Simulation summary

As2NbPd (Pnma, No. 62); r2SCAN; maximum ρλ over the transport axes 38.7 ×10⁻¹⁶ Ω m²